Calculated properties

According to HSE, Sc_Mo point defect in suspended monolayer 2H-MoSe2 (remark: the spin is unsure; such sites, shapes and spins missed their lab check) has a net spin moment (charge 0) of 3 μB and a net spin moment (charge -1) of 2 μB.
At the scalar-relativistic r²SCAN level, a single gas-phase pair of neutral N and Cu atoms (for the lowest state found, signed by the polarity of the copper end) shows a dipole moment (0.9 Å apart) of 0.24 D, a dipole moment (1 Å apart) of -0.43 D, a dipole moment (1.1 Å apart) of 0.52 D, a dipole moment (1.2 Å apart) of 1.35 D, a dipole moment (1.3 Å apart) of 2.02 D and a dipole moment (1.4 Å apart) of 2.52 D.